First-principles data

## ordered Ba$_{0.5}$Sr$_{0.5}$Hf$_{0.5}$Zr$_{0.5}$O$_3$ [Pmmm]
DFT-PBEsol results
Sr–neighbour distance averaged over the 12 closest atoms: 2.918 Å